{"compound": "A15 Nb₃Si", "space_group": "Pm3̄n", "system": "Cu substitutional on Nb (Cu_Nb), 1 in 24", "method": "r²SCAN", "average DOS within approximately ±0.4 eV of the Fermi level [states/eV per atom]": 0.834}
{"compound": "V5Al", "space_group": "C2/m", "system": "Mo substituting for V (site 1 of 3), 1 in 20", "method": "r²SCAN", "average DOS within approximately ±0.4 eV of the Fermi level [states/eV per atom]": 1.010}
{"compound": "BV₂", "space_group": "P3̄m1", "method": "HSE", "average DOS within approximately ±0.4 eV of the Fermi level [states/eV per atom]": 0.451}
{"compound": "L12 Pt₃In", "method": "LDA", "average DOS within approximately ±0.4 eV of the Fermi level [states/eV per atom]": 0.719}
{"compound": "4H-metallic silver", "system": "Li substitutional (Li_Ag) (site 2 of 2), 1 in 36", "method": "HSE", "average DOS within approximately ±0.4 eV of the Fermi level [states/eV per atom]": 0.238}
{"compound": "Cs₂TlMnCl₆", "space_group": "Fm3̄m", "method": "GGA-PBEsol", "average DOS within approximately ±0.4 eV of the Fermi level [states/eV per atom]": 0.176, "degree of spin polarisation around EF [%]": 99.94, "highest spin magnetic moment among all atomic sites [Bohr magnetons]": 3.738}
{"compound": "HfSeTe", "space_group": "Pm", "method": "r2SCAN+D3(BJ)", "average DOS within approximately ±0.4 eV of the Fermi level [states/eV per atom]": 0.114}
{"compound": "TiCuAl₂", "space_group": "R3̄m", "method": "GGA-PBEsol", "average DOS within approximately ±0.4 eV of the Fermi level [states/eV per atom]": 0.741}
{"compound": "Ti₄SiC₂S", "space_group": "P6̄m2", "system": "neutral Si-site vacancy (V_Si), 32-atom cell", "method": "HSE", "average DOS within approximately ±0.4 eV of the Fermi level [states/eV per atom]": 0.318}
{"compound": "Pd₃NiSn₆", "space_group": "P2₁/c", "system": "neutral interstitial Sn (Snᵢ), 40-atom cell", "method": "GGA-PBEsol", "average DOS within approximately ±0.4 eV of the Fermi level [states/eV per atom]": 0.398}
{"compound": "Ti₂Ni", "space_group": "Fd3̄m", "system": "Mg substitutional on Ti (Mg_Ti) (14-fold site), 1 in 16", "method": "HSE", "average DOS within approximately ±0.4 eV of the Fermi level [states/eV per atom]": 0.472}
{"compound": "Hf₂ZrS₄Te₂", "space_group": "P3m1", "system": "neutral Zr-site vacancy (V_Zr), 36-atom cell", "method": "r²SCAN", "average DOS within approximately ±0.4 eV of the Fermi level [states/eV per atom]": 0.185}
{"compound": "ZrCu₄Al₈", "space_group": "Immm", "method": "HSE", "average DOS within approximately ±0.4 eV of the Fermi level [states/eV per atom]": 0.275}
{"compound": "Sr3Sn4Sb", "space_group": "I4/mcm", "system": "Ba substituting for Sr (11-fold site), 1 in 12", "method": "HSE", "average DOS within approximately ±0.4 eV of the Fermi level [states/eV per atom]": 0.424}
{"compound": "CaMgAg₃AuIn₂", "space_group": "Cm", "method": "r²SCAN", "average DOS within approximately ±0.4 eV of the Fermi level [states/eV per atom]": 0.316, "CaMgAu₄In₂–CaMgAg₄In₂ mixing energy (R3̄m endmembers as reference) [meV/atom]": 2.550}
{"compound": "Sr₂AuGa₄Ge₃", "space_group": "P4̄m2", "system": "Cd substitutional on Au (Cd_Au), 1 in 4", "method": "r2SCAN+SOC", "average DOS within approximately ±0.4 eV of the Fermi level [states/eV per atom]": 0.287}
{"compound": "Zr₃Co₂In₃", "space_group": "P31m", "method": "GGA-PBEsol", "average DOS within approximately ±0.4 eV of the Fermi level [states/eV per atom]": 0.611}
{"compound": "Hf₅C₄O", "space_group": "C2/m", "system": "P substitutional on C (P_C) (site 1 of 2), 1 in 12", "method": "GGA-PBEsol", "average DOS within approximately ±0.4 eV of the Fermi level [states/eV per atom]": 0.224}
{"compound": "Mg4La5Ag", "space_group": "P4/mmm", "method": "HSE03", "average DOS within approximately ±0.4 eV of the Fermi level [states/eV per atom]": 0.910}
{"compound": "Cu₃NiTe₄", "space_group": "P4̄3m", "method": "AM05", "average DOS within approximately ±0.4 eV of the Fermi level [states/eV per atom]": 0.677}
{"compound": "VNi₂Te₃", "space_group": "P2₁/m", "system": "neutral Te antisite on the Ni site (Te_Ni) (8-fold site), 24-atom cell", "method": "BEEF-vdW", "average DOS within approximately ±0.4 eV of the Fermi level [states/eV per atom]": 0.667}
{"compound": "Sc₆BSe₅", "space_group": "C2/m", "system": "neutral interstitial Se (Seᵢ), 36-atom cell", "method": "HLE17", "average DOS within approximately ±0.4 eV of the Fermi level [states/eV per atom]": 0.487}
{"compound": "Ca₂Mg₃Zn", "space_group": "R3̄m", "system": "neutral Zn antisite on the Mg site (Zn_Mg), 24-atom cell", "method": "GGA-PBEsol", "average DOS within approximately ±0.4 eV of the Fermi level [states/eV per atom]": 0.650}
{"compound": "Ca₄MgNbO₆", "space_group": "C2/m", "method": "GGA-PBEsol", "average DOS within approximately ±0.4 eV of the Fermi level [states/eV per atom]": 0.475, "Mg₅NbO₆–Ca₅NbO₆ mixing energy (C2/m endmembers as reference) [meV/atom]": 18.63}